First-principles data

Crystal & Space group & Functional & Result \\
\hline
orthorhombic CoF3Na & Pnma, #62 & r²SCAN+U & C11 139 GPa; C12 49.0 GPa; C13 65.0 GPa; C22 129 GPa; C23 43.1 GPa; C33 111 GPa \\
CeAgPb & P63mc & r2SCAN & formation energy per atom -0.5 eV per atom \\